DFT results

crystal; symmetry; method; largest long-lived d-shell local moment in the paramagnetic state [Bohr magnetons]; maximum instantaneous local moment of a d shell [Bohr magnetons]; m*/m_band
GaRhV3Te8; R3m; PBEsol+DMFT; 0.970; 2.091; 2.157